Computed values

rutile TiO$_2$ supercell (16 formula units) with 2 Al and 1 Mo substituting for Ti atoms, stress-free Cm structure, most stable atomic arrangement found, ideal rutile cell setting (a ≤ b) by PBEsol (remark: not checked against measurements; functionals disagree on whether it's polar; the cell is polar, so this may be a frozen ferroelectric's response; undoped rutile TiO2 comes out much too soft; includes local shifts around the defects) => ionic dipole moment per unit volume from formal charges 7.3 μC/cm²
perovskite SrTiO$_3$ with 4 Sr replaced by Ba in a supercell of 8 formula units, one quasi-random cell, (111) film clamped to the lattice of SrRuO3, space group Cc, pseudocubic axes a ≤ b ≤ c by LDA (remark: not checked against measurements; for one orientation of the dopants; the cell is polar, so this may be a frozen ferroelectric's response; omits the quantum motion that keeps real SrTiO3 non-polar; includes local shifts around the defects) => ionic dipole moment per unit volume from formal charges 8.7 μC/cm²
perovskite-type BaTiO$_3$/CaTiO$_3$ superlattice with (111) interfaces, alternating 2 and 2 cation layers, stress-free, SG R3 (No. 146), pseudocubic a ≤ b ≤ c by PBEsol (remark: not checked against measurements; the cell is polar, so this may be a frozen ferroelectric's response) => ionic dipole moment per unit volume from formal charges 27.8 μC/cm²
lanthanum- and potassium-codoped perovskite SrZrO$_3$, 1 La and 1 K for Sr per 8 formula units, lowest in energy of the configurations tested, no applied stress, space group Pm, referred to pseudocubic axes a ≤ b ≤ c by PBEsol (remark: not checked against measurements; the cell is polar, so this may be a frozen ferroelectric's response; includes local shifts around the defects) => ionic dipole moment per unit volume from formal charges 5.1 μC/cm²
perovskite SrHfO$_3$ with 1 Bi and 1 Na both substituting for Sr per 8 formula units, most favorable arrangement found, cell and ions relaxed, space group P1, referred to pseudo-cubic axes a ≤ b ≤ c by r²SCAN+rVV10 (remark: not checked against measurements; functionals give different space groups; the cell is polar, so this may be a frozen ferroelectric's response; includes local shifts around the defects) => ionic dipole moment per unit volume from formal charges 7.7 μC/cm²